With PBEsol+D3, we obtain for Cd<sub>8</sub>Te<sub>3</sub>Se<sub>4</sub>S [P3m1] (remark: doubtful: it includes the strain energy of another functional's geometry) an energy of mixing from Cd2SeS and Cd2TeSe in the P3m1 structure of 0.727 meV/atom.

Calculations on Cd4TeSe2S [Pm] with PET-OMAD-S+D3(BJ) (machine-learned potential) yield an energy of mixing from Cd2SeS and Cd2TeSe in the P3m1 structure of 1.238 meV/atom.